DFT results

Task: estimate the PBEsol result for rhombohedral Sn4GeSi3 in R3m, no. 160 (+4.5% shear strain between [1-100] and [0001]).
Answer: E_strain 4.285 meV/atom and shear component of the stress tensor 1.141 GPa

Q: What does PBEsol give for LiNbO3-type MgTiO3 in R3c (-1.5% uniaxial strain along [0001])?
A: The E_strain is 1.734 meV/atom and the uniaxial stress (+ tensile, − compressive) is -3.383 GPa.

Q: What does r2SCAN give for orthorhombic hafnium dioxide in Pmn2_1, no. 31 (+3.38% shear strain between [100] and [010])?
A: The E_strain is 3.614 meV/atom and the shear component of the stress tensor is 3.050 GPa.

Q: What does PBEsol give for YTlSe2 in P63/mmc (-1% biaxial strain in the (0001) plane)?
A: The E_strain is 1.377 meV/atom and the mean in-plane normal stress in the tension-positive convention is -0.805 GPa.

Q: What does PET-MAD-S 1.6 (machine-learned potential) give for smithsonite (zinc carbonate) in R-3c, no. 167 (-3% biaxial strain in the (11-20) plane)?
A: The E_strain is 12.22 meV/atom and the mean in-plane normal stress in the tension-positive convention is -7.311 GPa.

Task: estimate the r2SCAN result for rhombohedral TlRb2NaF6 in R-3, no. 148 (-0.75% biaxial strain in the (0001) plane).
Answer: E_strain 0.381 meV/atom and mean in-plane normal stress in the tension-positive convention -0.499 GPa

Q: What does r2SCAN give for LaPdCuZn in R3m (-3.6% biaxial strain in the (11-20) plane, other dimensions held) (remark: doubtful: two programs disagree under PBEsol)?
A: The E_strain is 30.87 meV/atom.

Q: What does rVV10 give for B1 lead sulphide (+3% uniaxial strain along [110])?
A: The E_strain is 4.561 meV/atom and the uniaxial stress (+ tensile, − compressive) is 1.791 GPa.

Q: What does MACE-MPA-0 (machine-learned potential) give for trigonal Al3InN2As2 in P3m1, no. 156 (+3.6% shear strain between [1-100] and [11-20])?
A: The E_strain is 1.685 meV/atom and the shear component of the stress tensor is 0.844 GPa.

Task: estimate the rVV10 result for trigonal Ti2ZrHfS8 in P3m1, no. 156 (-1% uniaxial strain along [11-20]).
Answer: E_strain 0.862 meV/atom and uniaxial stress (+ tensile, − compressive) -1.310 GPa

Q: What does PBEsol give for rhombohedral Al2AsSb in R3m, no. 160 (+1% uniaxial strain along [0001])?
A: The E_strain is 0.845 meV/atom and the uniaxial stress (+ tensile, − compressive) is 1.058 GPa.

Q: What does PBEsol+D3 give for rhombohedral Al2Ca3Te6 in R3, no. 146 (-3% biaxial strain in the (0001) plane, other dimensions held)?
A: The E_strain is 13.49 meV/atom and the mean in-plane normal stress in the tension-positive convention is -2.054 GPa.

Task: estimate the PET-OMat-S (machine-learned potential) result for cubic GaMn2Cr in Fm-3m, no. 225 (+1.2% biaxial strain in the (001) plane).
Answer: E_strain 2.252 meV/atom and mean in-plane normal stress in the tension-positive convention 2.542 GPa

Q: What does SevenNet-0 (machine-learned potential) give for rhombohedral ZnCdMgS3 in R3m, no. 160 (+2% uniaxial strain along [11-20], other dimensions held)?
A: The E_strain is 2.381 meV/atom and the uniaxial stress (+ tensile, − compressive) is 1.625 GPa.

Task: estimate the PBEsol+D3(BJ) result for cubic Ca3SrO4 in Pm-3m, no. 221 (+2% biaxial strain in the (001) plane).
Answer: E_strain 8.698 meV/atom and mean in-plane normal stress in the tension-positive convention 4.699 GPa

Task: estimate the PET-MAD-S 1.6+D3(BJ) (machine-learned potential) result for tetragonal Al2GaP3 in I-4m2, no. 119 (-2% biaxial strain in the (001) plane).
Answer: E_strain 6.710 meV/atom and mean in-plane normal stress in the tension-positive convention -2.743 GPa